Within r²SCAN, Ba8PdPtAu2 in P2/m is found to have a C44 of 10.5 GPa, a C55 of 11.7 GPa, a C66 of 9.5 GPa, a C15 of 0.1 GPa, a C25 of 0.8 GPa and a C35 of 0.4 GPa.
Within r²SCAN+U, CsFeF3 in C2/c is found to have a C46 of 2.8 GPa.
Within r²SCAN+rVV10, AsP5 in Cm, monoclinic is found to have a C44 of 53.5 GPa, a C55 of 12.7 GPa, a C66 of 14.0 GPa, a C15 of 3.4 GPa, a C25 of 2.3 GPa and a C35 of 5.9 GPa.
Within r²SCAN, cryolite-type Na3ScCl6 is found to have a C11 of 36.9 GPa, a C12 of 18.9 GPa, a C13 of 13.3 GPa, a C22 of 51.5 GPa, a C23 of 15.0 GPa and a C33 of 42.4 GPa.
CoPd2Sn4 in R-3m, rhombohedral was studied in r²SCAN, where its C11 equals 120 GPa, its C12 equals 64.1 GPa, its C13 equals 88.5 GPa, its C33 equals 149 GPa, its C44 equals 52.2 GPa and its C14 equals 9.2 GPa.
Within r²SCAN, Ta3Mo13 in Amm2, orthorhombic is found to have a C11 of 409 GPa, a C12 of 157 GPa, a C13 of 216 GPa, a C22 of 470 GPa, a C23 of 155 GPa and a C33 of 411 GPa.
Within r²SCAN, CaMgAg5 in I-4m2 is found to have a C11 of 101 GPa, a C12 of 68.0 GPa, a C13 of 44.9 GPa, a C33 of 127 GPa, a C44 of 18.1 GPa and a C66 of 32.1 GPa.
Within r²SCAN, K3Au5Tl in Imma is found to have a C11 of 69.1 GPa, a C12 of 22.4 GPa, a C13 of 34.4 GPa, a C22 of 66.7 GPa, a C23 of 38.3 GPa and a C33 of 60.9 GPa.